Calculated properties

monolayer WSeTe stacked on monolayer PtSTe / HSE06 with r2SCAN's spin-orbit shift / calculated energy gap of PtSTe: 1.230 eV / calculated energy gap of WSeTe: 1.493 eV
MoSeTe on BiI3 / HSE06 with r2SCAN's spin-orbit shift / calculated energy gap of BiI₃: 2.164 eV / calculated energy gap of MoSeTe: 1.592 eV
GaSe on PbFI / HSE06 with r2SCAN's spin-orbit shift / calculated energy gap of PbFI: 2.774 eV / calculated energy gap of GaSe: 2.983 eV
monolayer tungsten sulfoselenide stacked on monolayer MoSSe / HSE06 with r2SCAN's spin-orbit shift / calculated energy gap of MoSSe: 1.938 eV / calculated energy gap of WSeS: 1.904 eV